Within r2SCAN+U, K2NaNiF6 [I4/mmm] is found to have a density of 3.35 g cm⁻³ and a ΔE vs. competing phases of -26 meV per atom.

Within r2SCAN+D4, (POCl3)2(Cl2) [No. 2] is found to have a density of 1.99 g cm⁻³ and a ΔE vs. competing phases of 18 meV per atom.

Within r²SCAN, LiTa2O4(AsO4) [P1] is found to have a density of 5.91 g cm⁻³, a ΔE vs. competing phases of 62 meV per atom and a cohesive energy (E_coh) of 6.07 eV per atom.

Within PBE, I [No. 229] is found to have a density of 4.64 g cm⁻³, a ΔE vs. competing phases of 124 meV per atom, a cohesive energy (E_coh) of 1.20 eV per atom and an electronic density of states at the Fermi level N(E_F) of 0.57 per eV per atom. In experiments on I (Cmce), the density is 4.95 g/cm³ (printed as specific gravity). In experiments on I (orthorhombic, Cmce), the cohesive energy is 1.105 eV per atom (standard enthalpy of atomisation).

γ-CuI was studied in r2SCAN+rVV10, where its density equals 5.91 g cm⁻³ and its cohesive energy (E_coh) equals 2.96 eV per atom. As measured, CuI (F-43m) has a density of 5.63 g/cm³ (298 K) and a cohesive energy of 123 kcal/mol.

Within r²SCAN, UPtGe [No. 186] is found to have a density of 13.64 g cm⁻³, a cohesive energy (E_coh) of 5.87 eV per atom and an electronic density of states at the Fermi level N(E_F) of 0.818 per eV per atom.

2H-MoS2 was studied in r2SCAN+D4, where its density equals 4.88 g cm⁻³ and its ΔE vs. competing phases equals -256 meV per atom. In experiments on it, the density is 4.998 g/cm³ (molybdenite, 299 K).

Within r²SCAN, TlNpO3 [No. 221] is found to have a density of 10.16 g cm⁻³, a ΔE vs. competing phases of 62 meV per atom and a cohesive energy (E_coh) of 5.53 eV per atom.

CsCuF5 [Cmc21] was studied in r²SCAN, where its density equals 3.95 g cm⁻³, its ΔE vs. competing phases equals 7 meV per atom and its cohesive energy (E_coh) equals 3.17 eV per atom.

Within r²SCAN, NbIrSi [Pnma] is found to have a density of 11.72 g cm⁻³, a ΔE vs. competing phases of -211 meV per atom, a cohesive energy (E_coh) of 7.01 eV per atom and an electronic density of states at the Fermi level N(E_F) of 0.19 per eV per atom.

Within r²SCAN, MoRuGe [No. 62] (NM calculation) is found to have a density of 10.15 g cm⁻³, a cohesive energy (E_coh) of 5.34 eV per atom and an electronic density of states at the Fermi level N(E_F) of 0.79 per eV per atom.

SrNdFeO4 [No. 63] was studied in r2SCAN+U, where its density equals 6.26 g cm⁻³ and its ΔE vs. competing phases equals 18 meV per atom.

MnW2O4 [No. 141] was studied in r2SCAN+U, where its density equals 9.25 g cm⁻³ and its ΔE vs. competing phases equals 242 meV per atom.

Li3Co2O6 [No. 43] was studied in r2SCAN+U, where its density equals 4.09 g cm⁻³ and its ΔE vs. competing phases equals 137 meV per atom.

Within r2SCAN+rVV10, LiTl2TaTe4 [No. 121] is found to have a density of 7.11 g cm⁻³ and a cohesive energy (E_coh) of 3.57 eV per atom.

CuMn2F6 [P21/c] was studied in r²SCAN, where its density equals 4.30 g cm⁻³ and its cohesive energy (E_coh) equals 4.28 eV per atom.

KPdAlCl6 [P21/m] was studied in r2SCAN+rVV10, where its density equals 2.67 g cm⁻³ and its cohesive energy (E_coh) equals 3.46 eV per atom.

WO2Br2 [Fmm2] was studied in r2SCAN+rVV10, where its density equals 5.62 g cm⁻³, its ΔE vs. competing phases equals -27 meV per atom and its cohesive energy (E_coh) equals 4.97 eV per atom.

LaCo3 [R-3m] was studied in r²SCAN, where its density equals 7.24 g cm⁻³, its ΔE vs. competing phases equals -16 meV per atom, its cohesive energy (E_coh) equals 4.56 eV per atom and its electronic density of states at the Fermi level N(E_F) equals 0.81 per eV per atom.

Rb2PtC2 [No. 164] was studied in r2SCAN+rVV10, where its density equals 5.05 g cm⁻³ and its cohesive energy (E_coh) equals 4.77 eV per atom.

Within r²SCAN, SrLu2HfO6 [R3] is found to have a density of 8.52 g cm⁻³, a ΔE vs. competing phases of 57 meV per atom and a cohesive energy (E_coh) of 7.08 eV per atom.

La4Sn2BrCl3 [No. 164] was studied in r2SCAN+rVV10, where its density equals 5.20 g cm⁻³, its ΔE vs. competing phases equals 33 meV per atom and its cohesive energy (E_coh) equals 4.80 eV per atom.

Within r²SCAN, SrZn2Ge2 [I4/mmm] is found to have a density of 5.96 g cm⁻³, a ΔE vs. competing phases of -14 meV per atom, a cohesive energy (E_coh) of 2.92 eV per atom and an electronic density of states at the Fermi level N(E_F) of 0.17 per eV per atom.

Within r2SCAN+rVV10, CaCdBi2 [No. 139] is found to have a density of 8.22 g cm⁻³, a ΔE vs. competing phases of 5 meV per atom, a cohesive energy (E_coh) of 2.67 eV per atom and an electronic density of states at the Fermi level N(E_F) of 0.21 per eV per atom.